Simulation summary

At the r2SCAN+rVV10 level, Ta2TiS6 (space group P-31m) shows a net spin moment of 0.00 μ_B/atom.

At the DFT (r2SCAN) level, the (110) surface plane of ordered W0.75Mo0.25 (space group Fm-3m) shows a surface energy γ of 3.41 J m⁻².

According to DFT (r2SCAN), HgSrO2 (space group R-3m) has a r2SCAN electronic dielectric constant of 3.59.

At the HSEsol level, Mg4As2Te (space group Fd-3m) shows a theoretical VBM–CBM gap of 1.79 eV.